Compound  Case  Functional  Remark  Result
bare Ru(0001)  band of the skeletal bend at O bonded to C and two Ru (mixed with the Ru-C stretch of CH2 bonded to O and Ru; one mode per cell) at the reacting site after the step OMe* → H2C=O* + H* (earlier: OMe is adsorbed alone), 1.0 nm² cell  r2SCAN+rVV10  not checked against measurements; the product may have lower forms  infrared intensity I$_{⊥}$ (per cell, field perpendicular to the surface plane) 4.8 km/mol
α-cristobalite SiO2(101) with 4.9 single silanols per nm²  band of the bend of OH bonded to Si (mixed with the Si-O stretch of OH bonded to Si; motion of the slab's own bonds; the 3rd highest in wavenumber of 3 such; one mode per cell) at the reacting site after the step O-H* + Mo(NtBu)2(NMe2)2 → O-Mo(NtBu)2(NMe2)* + HNMe2, 1.6 nm² cell  PBEsol  not checked against measurements; the product may have lower forms; rough, from few k-points  total in-plane IR intensity per cell (both components added) 33 km/mol
Si(110) covered with hydrogen except at the reacting site  band of the Si-H stretch of SiH bonded to three Si (4 modes per cell) at the reacting site after the step SnCl4(g) → SnCl3* + Cl* (at two bonded surface atoms (bare Si and bare Si)), 1.3 nm² cell  PBEsol  not checked against measurements; the product may have lower forms; rough, from few k-points  total in-plane IR intensity per cell (both components added) 190 km/mol
β-Si3N4(0001) with 6.0 NH2 and 6.0 NH per nm²  band of the antisymmetric N-H stretch of NH2 bonded to Hf (the higher in wavenumber of 2 such; one mode per cell) at the reacting site after the step N-HfCl2(NH2)* + NH3 → N-HfCl(NH2)2* + HCl (earlier: HfCl4 binds at N-H and loses Cl as HCl, then NH3 replaces the grafted group's Cl with NH2, releasing HCl), 1.5 nm² cell  r2SCAN+rVV10  not checked against measurements; the product may have lower forms  infrared intensity I$_{⊥}$ (per cell, field perpendicular to the surface plane) 0.7 km/mol
amorphous InGaZnO$_{4}$ surface model (OH coverage = 6.9 nm⁻²)  band of the Ga-O stretch of OH bonded to Ga (the lower in wavenumber of 2 such; one mode per cell) at the reacting site before the step O-H* + SiMe3(NMe2) → O-SiMe3* + HNMe2, 1.2 nm² cell  rev-vdW-DF2  not checked against measurements; one small patch, and a learned potential made the glass  infrared intensity I$_{⊥}$ (per cell, field perpendicular to the surface plane) 9.1 km/mol
bare monoclinic HfO2(-111)  band of the antisymmetric N-C stretch of CH3 bonded to N (mixed with the rock of CH3 bonded to N; one mode per cell) at the reacting site after the step SiMe3(NMe2) → SiMe3* + NMe2*, 1.3 nm² cell  PBEsol  not checked against measurements; the product may have lower forms; rough, from few k-points  total in-plane IR intensity per cell (both components added) 15 km/mol